Simulation summary

- triclinic SrCa₃Sb₄S₈F₄ (space group #1): r2SCAN meta-GGA net moment 0.00 μB/atom
- tetragonal CsBa₃Ca₄ (space group #123): r2SCAN meta-GGA volume 59.3 Å³/atom
- tetrahedral lithium iron(III) oxide: r2SCAN+U largest atomic moment 3.71 μB, magnetisation 0.00 T, lead of parallel spins over the best other order -252 meV per magnetic atom; vs experiment: LiFeO2 (tetragonal, I41/amd): ordered moment = 4.5 μB (for Fe, 77 K)
- tetragonal MgZn₂BeS₄ (space group #121), temperature: 300: Boltzmann equation in r2SCAN+rVV10 mean lattice thermal conductivity in r2SCAN with dispersion forces at 300 K 17.7 W/(m K), lattice thermal conductivity in its worst direction at 300 K by the Boltzmann equation in r2SCAN 15.83 W/(m K), ratio of the best direction's lattice thermal conductivity to the worst's at 300 K by the Boltzmann equation in r2SCAN 1.17, mean width of the phonons, as a share of their frequency, at 300 K by the Boltzmann equation in r2SCAN 0.75 %, share of the lattice thermal conductivity that is tunnelling between modes at 300 K by the Boltzmann equation in r2SCAN 0.63 %
- tetragonal SrGe₂As₂ (space group #105), temperature: 300: Boltzmann equation in r2SCAN mean lattice thermal conductivity at 300 K by the Boltzmann equation in r2SCAN 1.06 W/(m K), lattice thermal conductivity in its worst direction at 300 K by the Boltzmann equation in r2SCAN 1.01 W/(m K), ratio of the best direction's lattice thermal conductivity to the worst's at 300 K by the Boltzmann equation in r2SCAN 1.07, mean width of the phonons, as a share of their frequency, at 300 K by the Boltzmann equation in r2SCAN 2.58 %, share of the lattice thermal conductivity that is tunnelling between modes at 300 K by the Boltzmann equation in r2SCAN 17.55 %
- monoclinic Ca₂Cu₂OI₅ (space group #12): HSE06 hybrid DFT calculated least direct gap 2.98 eV
- monoclinic yttrium monocarbide (space group #8): r2SCAN meta-GGA largest atomic moment 0.02 μB, magnetisation 0.03 T, size of the spin polarisation at Fermi level 21 %
- hexagonal KAgTe (space group #194): HSE06 hybrid DFT calculated band gap 1.42 eV